Calculated properties

Within PBEsol, L10 NiFe [P4/mmm] (started as P4/mmm) is found to have a ΔE$_f$ of -0.05 eV atom⁻¹.
SnGe3 [P-6m2] was studied in PBEsol, where its ΔE$_f$ equals 0.05 eV atom⁻¹.
GeSb$_2$Te$_4$ [No. 119] was studied in PBEsol, where its ΔE$_f$ equals -0.01 eV atom⁻¹. When GeSb2Te4 (phase not stated) is measured, the formation enthalpy is -92 kJ/mol, or -0.136 eV/atom.
Within PET-MAD-S 1.6+D3(BJ) (machine-learned potential), ordered InAs$_{0.75}$Sb$_{0.25}$ [No. 38] is found to have a ΔE$_f$ of -0.31 eV atom⁻¹.
InTlNa$_2$ [No. 216] was studied in AM05, where its ΔE$_f$ equals -0.11 eV atom⁻¹.
Within SevenNet-0 (machine-learned potential), a sheet of CdInAlTe4 is found to have a ΔE$_f$ of -0.37 eV atom⁻¹.
HfGeSi$_4$N$_8$ [No. 6] was studied in PBE, where its ΔE$_f$ equals -0.86 eV atom⁻¹.
orthorhombic cobalt ruthenium platinum silicide (Co2RuPtSi8) [Pmm2] was studied in AM05 (remark: doubtful: it includes the strain energy of another functional's geometry), where its ΔE$_f$ equals -0.52 eV atom⁻¹.
ordered BiSbSe$_{0.5}$Te$_{2.5}$ [No. 8] was studied in LDA, where its ΔE$_f$ equals -0.17 eV atom⁻¹.
Within PBE, InAu$_3$Pd [No. 156] is found to have a ΔE$_f$ of -0.09 eV atom⁻¹.
Within PBEsol, CuAl2-type NiTa$_2$ [No. 140] (remark: doubtful: it includes the strain energy of another functional's geometry) is found to have a ΔE$_f$ of -0.25 eV atom⁻¹.
ScGaN2 [P4/mmm] was studied in LDA, where its ΔE$_f$ equals -1.29 eV atom⁻¹.